Calculated properties

compound & space group & case & theory & remark & result \\
\hline
amorphous Ga-Zn oxide (Ga:Zn = 2:1) & - & O atom (bonded to 1 Ga and 2 Zn; 2.76 Å from the defect) at an O vacancy holding two H (charge +2; as one H on metal and a hydroxyl; the missing O was bonded to 2 Ga and 2 Zn; nearest metals Ga at 1.7 Å, Ga at 2.3 Å, Zn at 2.4 Å, Zn at 2.5 Å and Ga at 3.5 Å) & LAK on r²SCAN geometries & such values missed their lab check; a learned potential made the glass & nuclear quadrupole coupling constant C_Q of ¹⁷O -4.34 MHz \\
nickel disilicide (NiSi$_2$) & Fm-3m & Ru dissolved, chemical potentials bounded by the elemental phases or spontaneous vacancy formation, competing compounds not considered & r²SCAN & not checked against measurements & Ni-rich equilibrium activation enthalpy of interstitial diffusion, with its most stable site as the zero of energy 5.57 eV; Si-rich equilibrium activation enthalpy of interstitial diffusion, with its most stable site as the zero of energy 5.91 eV \\
bare, unpassivated (111) Cu$_2$O & - & C atom (bonded to O and 2 C; one of 2 alike) of intact adsorbed acetylacetone (enol), θ = 0.81 nm⁻² & r²SCAN on r²SCAN+rVV10 geometries & another termination may be more stable; the surface is metastable, as it has a lower form; includes a rearrangement of the slab; less sure, as electrons probably drifted into a level that the hole pulls down & QTAIM charge of C in the presence of the core hole, including the hole's charge -0.36 e; increase in the adsorbate's Bader electron population with the core hole (an overestimate of the charge transfer) 0.63 \\
In-Ga-Zn oxide (amorphous, 3:1:2 metal atomic ratio) & - & Zn atom (bonded to 5 O; 3.76 Å from the defect) at an O vacancy with one H 2.0 Å away (charge -1; as H on metal; the missing O was bonded to 3 In; the metals nearest to the vacant site are In at 1.7 Å, In at 1.7 Å, In at 2.2 Å, Ga at 3.6 Å and Ga at 3.6 Å) & HSE06 on r²SCAN geometries & such values missed their lab check; a learned potential made the glass; metals trap two of the electrons, and in HSE06 such forms are almost never as stable as charge +1 & ⁶⁷Zn C_Q 12.3 MHz \\
one adsorbed Ag atom on an Zr(0001) substrate & - & - & RPBE & the same calculation in r2SCAN+rVV10 missed its lab check on barriers; the program warned about an electronic state; the slab's magnetism may be an artefact & lowest hopping diffusion barrier 0.062 eV \\
zinc oxide (ZnO) & - & pair made of S on the O site and an O monovacancy, spin-polarized, total moment 1 μB at charge state +1 and 0 μB at charge state 0 & HISS & one charge is never the lowest (negative U); this method missed its lab check & (+/0) charge transition level above the VBM 2.05 eV; (+/0) charge transition level below the CBM 1.41 eV \\
2nd TS of Si-O scission in SiO$_2$ wet etching (etchant H$_3$PO$_4$, water solvent, cluster model Si(OH)$_2$F-OSi(OH)$_3$) & - & no further explicit waters, etchant at 1 mol/L, associative path; at this point: H transfer & ωB97M-V/SMD//B3LYP-D4 & - & Wiberg bond order between the central Si and the leaving O 0.45; charge of the central Si in Knizia's intrinsic atomic orbital scheme 1.94 e; intrinsic atomic orbital (IAO) charge of the departing oxygen -0.95 e \\
N$_2$H$_4$ on an initially clean (110) surface of GaAs & - & associative (non-dissociative) adsorption at 0.74 nm⁻² & r²SCAN+rVV10 & - & surface deformation energy 0.16 eV; adsorbate preparation energy 0.01 eV; E$_{int}$ between the deformed adsorbate and surface -1.63 eV; non-local van der Waals contribution to the adsorption energy -0.18 eV; ZPE change on adsorption 0.08 eV; highest harmonic ν̃ of the adsorbate 3522 cm-1 \\
AlN(0001) with H$_2$O adsorbed on a quarter of the first-layer Al atoms and OH on all the others & - & Zr atom (bonded to 4 Cl, and to 3 O of the surface) of intact adsorbed ZrCl4, θ = 1.00 nm⁻² & r²SCAN+rVV10 & the slab has an unscreened polarization field; the surface is metastable, as it has a lower form; partly dissociated, with a bond stretched by over 18%; a bond of the surface opens & minimum bond distance r$_{min}$(Zr–Cl) 2.44 Å; longest Zr–Cl bond length 2.74 Å; shortest Zr(adsorbate)–O(surface) bond length 2.15 Å; longest Zr–O(surf) bond length 2.31 Å; perpendicular height above the outermost heavy atom of the adsorbate-free substrate 1.5 Å \\
amorphous Ga2O3 & - & O atom (bonded to 3 Ga; 3.48 Å from the defect) at interstitial H (charge +1; as a hydroxyl; nearest metals Ga at 2.5 Å, Ga at 2.5 Å, Ga at 2.8 Å, Ga at 2.9 Å and Ga at 3.2 Å) & r²SCAN & such values missed their lab check; a learned potential made the glass; includes a lasting rearrangement of the glass & nuclear quadrupole coupling constant C_Q of ¹⁷O 6.13 MHz; EFG asymmetry parameter η 0.34 \\
non-crystalline In-Ga oxide of metal composition In:Ga = 1:1 & - & Ga atom (bonded to 4 O at 1.85 to 1.90 Å) (the lower in coupling of 2 such), sample 7, generated by quenching, no defect introduced & HSE06 on r²SCAN geometries & such values missed their lab check; a learned potential made the glass & ⁷¹Ga C_Q 12.9 MHz \\
diamond cubic Si & Fd-3m & S on Si's site next to Te on Si's site, net spin 0 μB at charge +2 and 1 μB at charge +1 & r²SCAN & depends on the cell's size; such energies were too low in their lab check & classical (Franck-Condon) emission energy for radiative electron capture at charge +2 0.29 eV; Franck-Condon photoionization energy for electron release from charge +1 0.34 eV; vertical transition energy for radiative hole capture, initial charge state +1 0.44 eV; vertical hole photoionization energy of the defect in charge state +2 0.48 eV \\
Al7BN8 & Cm & Fe on B's site, an ordered alloy, in the growth that favours it most, with chemical potentials relative to the elements of 0 eV for Fe and -1.72 eV for B & r²SCAN with HSE06 band edges & the host itself is unstable; the chemical potentials are unsure; not checked against measurements & formation energy with the Fermi level at midgap -1.14 eV \\
Mo_i in amorphous Y$_2$Si$_2$O$_7$ & - & ground-state site in each structural model, averaged over models & HSE06 on r²SCAN geometries & not checked against measurements; a learned potential made the glass & (5+/4+) charge transition level above the VBM 1.40 eV; (4+/3+) charge transition level above the VBM 2.27 eV; (3+/2+) charge transition level above the VBM 3.15 eV; (2+/+) charge transition level above the VBM 3.84 eV; (+/0) charge transition level above the VBM 4.40 eV \\
clean Pt(111) & - & reaction NMe2* → MeN=CH2* + H* (ligand's decomposition on a metal; following HNMe2 → NMe2* + H), surface supercell of 1.07 nm² & r²SCAN+rVV10 & its electronic state is in doubt & transition-state Bader charge of the reacting Pt atom 0.20 e; transition-state Bader charge of the reacting C atom 0.53 e; transition-state Bader charge of the reacting N atom -1.07 e; transition-state Bader charge of the reacting H atom 0.01 e \\
chlorine-passivated Si$_{0.5}$Ge$_{0.5}$(100)-2×1 surface with a single Cl bonded to every dimer atom & - & etch step (*Ge)(*Si)GeCl2 + H(g) → (*Si)GeHCl2 + *Ge• (H• breaking the Ge-Ge back bond; once the site has reacted with 1 Cl2), at a site with one Ge that starts bonded to Cl at 2.18, Cl at 2.27, Si at 2.44 and Ge at 2.52 Å, whose 2.52 Å bond breaks, 1.22 nm² cell & HSE06-D3(BJ)//r²SCAN+rVV10 & includes the strain of a crowded layer; its k-points omit Γ, so the gap may be too wide; one random arrangement of the alloy & calculated E$_{gap}$ (thin slab, incl. surface states, before reaction) 1.85 eV; pre-reaction highest occupied energy level of the slab with respect to vacuum -6.56 eV; slab LUMO energy vs. vacuum before the reaction step -4.71 eV \\
bulk crystalline CaF$_2$ & Fm-3m & etch reaction CaF2(s) + 2 pyridine(g) → CaF2(py)2(g) (py = pyridine) & RPBE//r²SCAN+rVV10 & only r2SCAN+rVV10 has a lab check's verdict & ΔE$_{rxn}$ per atom removed (overall reaction) 1.73 eV \\
non-crystalline In-Zn oxide of metal composition In:Zn = 2:1 & - & In atom (bonded to 5 O and 1 H; to 6 O without the defect; 2.26 Å from the defect) at an O vacancy holding one H (charge -1; as H on metal; the missing O was bonded to 3 In and 1 Zn; nearest metals In at 1.8 Å, In at 2.3 Å, Zn at 2.7 Å, In at 3.7 Å and In at 3.8 Å) & r²SCAN & such values missed their lab check, which had only other elements; a learned potential made the glass; it may ionize in a larger cell; metals trap two of the electrons, and in HSE06 such forms are almost never as stable as charge +1 & ¹¹⁵In NQCC (C_Q) 239 MHz; EFG asymmetry parameter η 0.81 \\
In-Ga-Zn oxide (amorphous, 1:4:1 metal atomic ratio) & - & Ga atom (with a share of the trapped electrons; neighbours O at 1.92, 1.93, 2.11 and 2.11 Å; nearest metal Ga at 2.48 Å; 2.54 Å from the defect) at an O vacancy holding one H (charge -1; as H on metal; the missing O was bonded to 1 In and 3 Ga; nearest metals Ga at 1.8 Å, Ga at 2.0 Å, In at 2.5 Å, Ga at 2.5 Å and Ga at 3.1 Å) & LAK on r²SCAN geometries & such values missed their lab check; a learned potential made the glass; metals trap two of the electrons, and in HSE06 such forms are almost never as stable as charge +1 & ⁷¹Ga C_Q -29.7 MHz; EFG asymmetry parameter η 0.19 \\
cubic yttrium oxide & - & pair made of Ge on the Y site and interstitial O, charge state 0, total spin 1/2, Y site with CN = 6 (avg. Y–O 2.28 Å), point group ≈ C1 & HSE06 & this charge is never the stable one & total spin population on the Ge atoms 0.01 electrons; total spin population on the O atoms 1.02 electrons; total spin population on the Y atoms -0.03 electrons \\
vapor-phase ligand metathesis of SnCl$_4$ with BBr$_3$ giving SnBrCl$_3$ and BBr$_2$Cl & - & - & transition-state theory with Eckart tunneling on CCSD(T)//ωB97X-D3(BJ) & not checked against measurements; part of the path wasn't followed, so the barrier may be higher; its basis overbinds saddles with such heavy atoms, so the barrier is probably too low & decadic logarithm of the reaction rate constant in cm³ per molecule per second at 100 °C in the high-pressure limit -21.9; decadic logarithm of the reaction rate constant in cm³ per molecule per second at 200 °C in the high-pressure limit -20.4; decadic logarithm of the reaction rate constant in cm³ per molecule per second at 300 °C in the high-pressure limit -19.5; decadic logarithm of the reaction rate constant in cm³ per molecule per second at 400 °C in the high-pressure limit -18.7 \\
In-Ga-Zn oxide (amorphous, 3:1:1 metal atomic ratio) & - & O atom (bonded to 1 In and 2 Ga; 3.33 Å from the defect) at an O vacancy holding one H (charge -1; as H on metal; the missing O was bonded to 3 In and 1 Ga; nearest metals Ga at 1.6 Å, In at 1.8 Å, In at 2.3 Å, In at 2.7 Å and In at 3.4 Å) & LAK on r²SCAN geometries & such values missed their lab check; a learned potential made the glass; metals trap two of the electrons, and in HSE06 such forms are almost never as stable as charge +1 & nuclear quadrupole coupling constant C_Q of ¹⁷O 5.08 MHz \\
bare Ni(111) & - & ordered monolayer of the amine C6H7N (R-NH2 → RNH2*, R = phenyl), 4.81 molecules per nm², 2 per cell & r²SCAN+rVV10 on rev-vdW-DF2 geometries & not checked against measurements; uncertain by about 0.2 μB & change in slab spin moment due to the molecular overlayer (ferromagnetic state) -0.5 μB per molecule \\
gaseous V(vinyl)Cl3 & - & name: trichloro(vinyl)vanadium & B2GP-PLYP-D3(BJ)//ωB97X-D3(BJ) & not checked against measurements; this method's vertical and adiabatic electronic energies are in an impossible order, so at least one is poor & vertical IP 8.16 eV; adiabatic ionization energy (rearranged cation) 8.78 eV \\
amorphous In-Zn oxide (In:Zn = 5:1) & - & In atom (bonded to 5 O; 2.69 Å from the defect) at interstitial H (charge +1; as a hydroxyl; nearest metals In at 2.5 Å, In at 2.6 Å, In at 2.7 Å, In at 2.8 Å and Zn at 2.9 Å) & HSE06 on r²SCAN geometries & such values missed their lab check, which had only other elements; a learned potential made the glass & ¹¹⁵In NQCC (C_Q) -293 MHz \\
free-standing (001) slab of polar orthorhombic (Pca21) ZrO$_2$ with 6 cation layers & - & Ps ∥ c, 1×2, 2 OH⁻ added on the face the polarization points toward and 2 H⁺ on the opposite face, 1 La for Zr with 1 F for O per 53 Å² cell, dopants in the first cation layer at the face the polarization points away from & PBEsol on r²SCAN+rVV10 geometries & not checked against measurements & energy of solution of La from hexagonal La$_2$O$_3$ and HF, releasing monoclinic ZrO$_2$ and H$_2$O -2.472 eV per La \\
In-Ga-Zn oxide (amorphous, 2:3:1 metal atomic ratio) & - & Ga atom (neighbours O at 1.82, 1.85, 1.88 and 1.89 Å; nearest metal Ga at 2.79 Å), sample 7, generated by quenching, no defect introduced & r²SCAN & not checked against measurements; a learned potential made the glass & Ga 1s binding energy shift in the initial-state approximation, relative to the Ga mean in the pristine film -0.44 eV \\
free-standing (111) slab of polar orthorhombic (Pca21) HfO$_2$ with 6 cation layers & - & polar axis c, with 1 × (OH⁻ added on the positive face and H⁺ added on the negative face), doped with 1 La for Hf and 1 interstitial H per 45 Å² cell, dopants in the outermost cation layer at the polarization's positive face & PBEsol on r²SCAN+rVV10 geometries & not checked against measurements; includes a lasting rearrangement of the host; sensitive to the arrangement of H & ΔE$_{vac}$(doped) − ΔE$_{vac}$(undoped) with ΔE$_{vac}$ taken as positive minus negative polar face -0.73 eV \\
clean Ru(0001) & - & ordered monolayer of the sulfonic acid C6H6O3S (R-SO3H → RSO3* + ½ H2, R = phenyl), packing density 4.54 molecules/nm², 2 per supercell & optB88-vdW on rev-vdW-DF2 geometries & not checked against measurements; noisy by about 0.05 eV & work function of the bare surface 5.32 eV \\
freestanding (111)-oriented monoclinic ZrO$_2$ (P21/c) thin film with a thickness of 6 cation layers & - & Al-doped in the top cation layer, 2 Al on Zr sites and 1 oxygen vacancy per 49 Å², unpassivated & one-shot HSE06 on r²SCAN+rVV10 orbitals and geometries & not checked against measurements & energy to dissolve Al from α-alumina, with the displaced host cations forming monoclinic ZrO$_2$ 0.596 eV per Al \\
splitting of Ge(OH)F$_2$-OSiH$_3$ (model cluster for the oxide of SiGe) at its Ge–O bond with HF$_2$⁻ as the etchant in aqueous medium & - & associative attack at 1 molar etchant, with 3 more water molecules included explicitly & ωB97M-V/SMD//B3LYP-D4 & this method missed its lab check; in ωB97M-V/SMD it lies below a neighboring minimum, so is no barrier from that side & relative Gibbs energy of TS1 (Ge-F bond forming and H transfer, 25 °C, separated reactants taken as zero) 18.8 kJ/mol; ΔG(TS3, H transfer) vs. separated reactants at 25 °C -46.6 kJ/mol \\
hexagonal La2O3 & P-3m1 & Ge on La's site, charge -2, spin 1/2, about C1 symmetry, nucleus: La with 7 O at 2.34 to 2.81 Å, 3.89 Å from the atom with the most spin & HSE06 & this charge is never the stable one; the isotropic part lacks core polarization & ¹³⁹La isotropic hyperfine coupling constant 14.8 MHz; b(¹³⁹La) (A∥ = a$_{iso}$ + 2b) 1.77 MHz \\